First-principles data

[HISS+SOC] Sn₃Pb₃S₄TeSe in Cm (remark: doubtful: it includes the strain energy of another functional's geometry): formation energy referenced to the P3m1 phases of Pb₃Sn₃S₄Se₂ and Pb₃Sn₃S₄Te₂ = 4.145 meV atom⁻¹